TiMoN₂ (space group P-3m1), +3% uniaxial strain parallel to [1-100] / vdW-DF2 / density of states within about 0.2 eV of the Fermi level: 0.445 states/eV per atom / mean Fermi velocity: 2.936 10⁵ m/s / energy relative to the unstrained cell: 10.76 meV/atom / uniaxial stress, positive in tension: 10.51 GPa
TiPtSi₄ (space group Amm2) / DFT (r2SCAN) / density of states within about 0.2 eV of the Fermi level: 0.477 states/eV per atom
SrPtSb (space group P-6m2) / DFT (PBEsol) / density of states within about 0.2 eV of the Fermi level: 0.478 states/eV per atom / mean Fermi velocity: 6.232 10⁵ m/s
NbTi₃Si₂Ge₂ (space group Pmmm) / BLYP / density of states within about 0.2 eV of the Fermi level: 0.625 states/eV per atom
TaNb₂CN₂ (space group Imm2), -1.5% (001) biaxial strain / DFT (PBEsol) / density of states within about 0.2 eV of the Fermi level: 0.335 states/eV per atom / energy relative to the unstrained cell: 9.295 meV/atom / mean in-plane stress, positive in tension: -9.210 GPa
Fe₅Co₂MnNi₂ (space group P4/mmm), -1% uniaxial strain parallel to [100] / DFT (PBEsol) / density of states within about 0.2 eV of the Fermi level: 1.236 states/eV per atom / spin polarisation near the Fermi level: -43.12 % / largest spin moment on one atom: 2.679 μB / energy relative to the unstrained cell: 0.119 meV/atom / uniaxial stress, positive in tension: -0.224 GPa
Hf2Zr3N5 (space group C2/m), +3% shear strain between [001] and [010] / DFT (PBEsol) / density of states within about 0.2 eV of the Fermi level: 0.320 states/eV per atom / energy relative to the unstrained cell: 6.680 meV/atom / shear stress: 6.156 GPa
Ti₃VSi₄ (space group Pmmm), -3% (010) biaxial strain / optB86b-vdW / density of states within about 0.2 eV of the Fermi level: 0.641 states/eV per atom